{"compound": "PtAu₇", "space_group": "Fm3̄m", "system": "neutral gold on the platinum site (Au_Pt), Au-rich limit, 32-atom supercell", "method": "DFT (PBEsol)", "formation enthalpy [eV]": -0.01}
{"compound": "WMo₂Ru₃", "space_group": "P6̄m2", "system": "neutral molybdenum on the tungsten site (Mo_W), 54-atom simulation cell, with respect to the elemental phases", "method": "vdW-DF2", "remark": "doubtful: it includes the strain energy of another functional's geometry", "formation enthalpy [eV]": -0.14}
{"compound": "TiV2Ir", "space_group": "P42/mmc", "system": "neutral V-on-Ir antisite, 32-atom cell, from the pure elements", "method": "DFT-LDA", "remark": "doubtful: it includes the strain energy of another functional's geometry", "formation enthalpy [eV]": 2.35}
{"compound": "CaZnSn", "space_group": "F4̄3m", "system": "neutral missing tin atom (v_Sn), 24-atom simulation cell, with respect to the elemental phases", "method": "DFT (PBEsol)", "formation enthalpy [eV]": 2.79}